{"formula": "GeSi13C2", "sg": "Cm", "case": "neutral Si vacancy (site 8 of 10), 32-atom cell, from the pure elements", "xc": "GGA-PBEsol", "energy of formation [eV]": 1.67}
{"formula": "TlPdF3", "sg": "Pm-3m", "case": "V_F⁰, 40-atom supercell, elemental reference states", "xc": "r²SCAN", "energy of formation [eV]": 3.05}
{"formula": "PdO2F2", "sg": "P-1", "case": "V_O⁰ (site 1 of 2), 30-atom supercell, elemental reference states", "xc": "SevenNet-l3i5 (machine-learned potential)", "remark": "doubtful: it includes the strain energy of another functional's geometry", "energy of formation [eV]": 0.29}
{"formula": "LaCo2Zn5", "sg": "Immm", "case": "V_La⁰, 32-atom supercell, elemental reference states", "xc": "BEEF-vdW", "remark": "doubtful: it includes the strain energy of another functional's geometry", "energy of formation [eV]": 4.01}
{"formula": "La2Rh4InSn3", "sg": "P-4m2", "case": "In_Sn⁰ (5-fold site), 30-atom supercell, elemental reference states", "xc": "rev-vdW-DF2", "remark": "doubtful: it includes the strain energy of another functional's geometry", "energy of formation [eV]": 0.34}
{"formula": "Pd6AuSn12", "sg": "R-3", "case": "Au_Pd⁰, 38-atom supercell, elemental reference states", "xc": "PET-OMAD-S (machine-learned potential)", "energy of formation [eV]": 0.64}
{"formula": "SrHfO3", "sg": "R-3", "case": "V_Sr⁰, 30-atom supercell, elemental reference states", "xc": "DFT-LDA", "remark": "doubtful: it includes the strain energy of another functional's geometry", "energy of formation [eV]": 9.66}
{"formula": "TiNbMo2Al12", "sg": "I4/mmm", "case": "neutral Al vacancy (next to 8 Al and 4 Mo), 32-atom cell, from the pure elements", "xc": "PET-MAD-S 1.6 (machine-learned potential)", "energy of formation [eV]": 1.03}
{"formula": "Bi3TeS2", "sg": "P-3m1", "case": "neutral S vacancy (6-fold site), 48-atom cell, from the pure elements", "xc": "DFT-LDA", "remark": "doubtful: it includes the strain energy of another functional's geometry", "energy of formation [eV]": 2.30}
{"formula": "SnGe8Si3", "sg": "Pm", "case": "Si_Ge⁰ (site 8 of 8), 24-atom supercell, elemental reference states", "xc": "TPSS", "remark": "doubtful: it includes the strain energy of another functional's geometry", "energy of formation [eV]": -0.03}
{"formula": "Bi2AsSe", "sg": "R-3m", "case": "As_Bi⁰, 28-atom supercell, elemental reference states", "xc": "LAK", "remark": "doubtful: it includes the strain energy of another functional's geometry", "energy of formation [eV]": -0.18}
{"formula": "PbCd2Te3", "sg": "P1", "case": "V_Pb⁰ (site 2 of 2), 36-atom supercell, elemental reference states", "xc": "DFT-LDA", "remark": "doubtful: it includes the strain energy of another functional's geometry", "energy of formation [eV]": 2.46}
{"formula": "CaBi2ZrO6", "sg": "R3", "case": "V_Bi⁰ (site 1 of 2), 30-atom supercell, elemental reference states", "xc": "r2SCAN+rVV10", "energy of formation [eV]": 5.21}
{"formula": "TaNb5As2P4", "sg": "P1", "case": "P_Ta⁰, 48-atom supercell, elemental reference states", "xc": "SCAN+rVV10", "remark": "doubtful: it includes the strain energy of another functional's geometry", "energy of formation [eV]": 4.33}
{"formula": "Sc5As4Se", "sg": "I4/m", "case": "V_Sc⁰ (next to 4 As and 2 Se), 30-atom supercell, elemental reference states", "xc": "r²SCAN", "energy of formation [eV]": 3.70}
{"formula": "InAlB2P4", "sg": "Pmm2", "case": "neutral Al-on-P antisite (site 2 of 3), 32-atom cell, from the pure elements", "xc": "PET-OMat-S (machine-learned potential)", "energy of formation [eV]": 1.09}
{"formula": "Cd3Hg3S5Se", "sg": "P1", "case": "V_Cd⁰ (site 2 of 3), 36-atom supercell, elemental reference states", "xc": "PET-MAD-S 1.6+D3(BJ) (machine-learned potential)", "energy of formation [eV]": 3.21}
{"formula": "YCu4Ga8", "sg": "C2/m", "case": "V_Cu⁰, 26-atom supercell, elemental reference states", "xc": "GGA-PBEsol", "energy of formation [eV]": 0.27}
{"formula": "Ti2HfNb2C5", "sg": "R3m", "case": "Nb_Ti⁰ (site 2 of 2), 40-atom supercell, elemental reference states", "xc": "GGA-PBEsol", "energy of formation [eV]": 0.40}
{"formula": "ordered Sn0.125Ge0.75Si0.125", "sg": "R3", "case": "V_Sn⁰, 32-atom supercell, elemental reference states", "xc": "r²SCAN", "energy of formation [eV]": 1.75}
{"formula": "ordered CaRh2In0.5Ga1.5", "sg": "P-4m2", "case": "In_Rh⁰ (site 1 of 3), 30-atom supercell, elemental reference states", "xc": "PET-OMAD-S (machine-learned potential)", "energy of formation [eV]": 1.42}
{"formula": "Ca6AuAg", "sg": "I4/mmm", "case": "neutral Ca vacancy (13-fold site), 32-atom cell, from the pure elements", "xc": "HSE", "remark": "doubtful: it includes the strain energy of another functional's geometry", "energy of formation [eV]": 1.25}
{"formula": "ordered TiPtSe3.5Te0.5", "sg": "Pm", "case": "Pt_Ti⁰ (site 2 of 2), 24-atom supercell, elemental reference states", "xc": "r2SCAN+rVV10", "energy of formation [eV]": 3.11}
{"formula": "BaMg2MnSe4", "sg": "P21/m", "case": "V_Ba⁰, 32-atom supercell, elemental reference states", "xc": "GGA-PBEsol", "energy of formation [eV]": 4.93}